Within DFT-HSE06, SrScCuSeTe2 (Cmcm) is found to have a theoretical widest DOS gap near the Fermi level E_F of 0.933 eV and a theoretical energy separation between the highest filled and lowest empty states of 0.933 eV.
Within HSE06+D3(BJ), tantalum on the tin site (Ta(Sn)) in 2H-SnS2 (P-3m1, #164) (1 of 9 replaced) is found to have a theoretical energy separation between the highest filled and lowest empty states of 0.000 eV and a largest on-site spin moment of 0.432 μB.
monoclinic WSrO4 (P2/c, #13) was studied in DFT-r2SCAN (remark: doubtful: the cell may not be fully relaxed), where its bulk modulus B equals 90 GPa. In experiments on WSrO4 (I41/a), the bulk modulus is 64 GPa.
Within DFT-PBEsol, tetragonal CoYSb2 (P4/nmm, #129) (remark: without LO-TO splitting) is found to have an ω_max(Γ) of 232 cm⁻¹.
The (110) surface of LaYNi2Ge4 (Amm2) (4.4 Å film) was studied in MS-B86bl (remark: doubtful: it includes the strain energy of another functional's geometry), where its γ_surf equals 1.25 J m-2.
An atomically thin sheet of monoclinic TiCu2Te3 (P2_1/m, #11) (1 ML) was studied in rVV10, where its energy of cleavage equals 0.41 J m-2.
A neutral missing gallium atom (v(Ga)) (next to 4 P) in tetragonal Ga2PAs (P-4m2, #115) (32-atom supercell, referenced to the pure elements) was studied in DFT-r2SCAN (remark: doubtful), where its formation energy equals 4.45 eV.
Within DFT-HSE06, sodium on the calcium site (Na(Ca)) in tetragonal CaB2C2 (I4/mcm, #140) (1 of 8 replaced) is found to have a theoretical widest DOS gap near the Fermi level E_F of 1.067 eV and a theoretical energy separation between the highest filled and lowest empty states of 0.000 eV.
Within rVV10, PbAt2 (Cmc21) is found to have a theoretical band-gap energy of 1.31 eV.
Within DFT-r2SCAN, a neutral Zn vacancy (next to 1 As, 1 Br and 2 I) in Zn3AsBr2I (Pm) (28-atom cell, from the pure elements) is found to have a formation energy of 1.99 eV.
cubic Al2CuPd(110) (Fm-3m, #225) (8.5 Å thick layer) was studied in DFT-HSE06 (remark: doubtful: it includes the strain energy of another functional's geometry), where its γ_surf equals 1.23 J m-2.
Within DFT-r2SCAN, orthorhombic InAlBaPo4 (I222, #23) is found to have a V/N of 39.8 Å^3/atom.
Within DFT-HSE06, cubic Ru12NbTa3 (Im-3m, #229) is found to have an isotropic aggregate V_S of 3.327 km/s and an elastic-constant Debye temperature T_D of 455.6 K.
Within vdW-DF-C09, monoclinic Ag3AuCu (C2/c, #15) (remark: doubtful: it includes the strain energy of another functional's geometry) is found to have an E_mix (ref. Au2Ag3 and Cu2Ag3, both Immm) of 2.514 meV/atom.
Within DFT-HSE06, a sheet of Pt2Se3Te (C2/m) (2 layers) is found to have a theoretical band-gap energy of 0.58 eV.
Within DFT-r2SCAN, monoclinic Sn3AgNi3(010) (Cm, #8) (10.2 Å thick layer) is found to have a mean NN distance of 2.544 Å, a distance between the top and bottom atomic planes of the slab of 8.338 Å and a shortest interatomic distance of 2.488 Å.
Within mBEEF, the (101) surface of PtTe (P42/mmc) (13.6 Å film) (remark: doubtful: it includes the strain energy of another functional's geometry) is found to have a γ_surf of 0.55 J m-2.
Within DFT-r2SCAN, a neutral missing hafnium atom (v(Hf)) in cubic Ni4HfMg (F-43m, #216) (simulation box of 24 atoms) is found to have a mean density of states in a window of roughly ±0.4 eV centred on E_F of 0.846 states/eV per atom.
An atomically thin sheet of monoclinic SnGeS2Se2 (P2_1/m, #11) (3L) was studied in HISS (remark: doubtful), where its IP equals 7.00 eV.
Within mBEEF, PrTeCl (P4/nmm) is found to have a formation energy of -2.14 eV/atom.
tetragonal CdMgSSe(110) (P4/mmm, #123) (10.9 Å thick layer) was studied in DFT-r2SCAN, where its electron affinity (EA) equals 4.59 eV.
Within HISS, V substituting for Mo (next to 4 S and 2 Te) in a sheet of Mo2S3Te (1 in 12) is found to have a total magnetization of the cell of 1 μB and a largest on-site spin moment of 1.410 μB.
Within DFT-PBEsol, the (110) surface of Ti4Nb3 (I4/mmm) (6.9 Å film) is found to have a mean density of states in a window of roughly ±0.2 eV centred on E_F of 1.763 states/eV per atom.
Within BLYP, Mo substituting for Ti in TiPdSi (Pnma) (25% Mo) is found to have a theoretical energy separation between the highest filled and lowest empty states of 0.000 eV.